First-principles data

Co on Al's site in wurtzite AlN (P63mc) (charge +1, spin 5/2, about C3v symmetry, nucleus: N with 4 Al at 1.89 Å, 4.74 Å from the atom with the most spin, mean of 9 alike) was studied in r2SCAN on HSE06 geometries, where its quadrupole coupling eQVzz/h of ¹⁴N equals 0.12 MHz and its net spin on the atom (in its Voronoi cell) equals 0.015 electrons.
A pair made of a nitrogen-on-boron antisite defect and an interstitial hydrogen atom in h-boron nitride (at the measured lattice, charge -2, spin 1/2, about C1 symmetry, nucleus: N with 3 B at 1.43 to 1.47 Å, 3.06 Å from the atom with the most spin) was studied in DD-PBE0 on HSE06 geometries (remark: the sign means little, as η is near 1), where its quadrupole coupling eQVzz/h of ¹⁴N equals 0.26 MHz.